Calculated properties

According to DFT (LDA), cubic WSi₂ (space group Fm3̄m, no. 225) (remark: doubtful: it includes the strain energy of another functional's geometry) has an E − E(MoSi₂-type) of 903.9 meV per atom.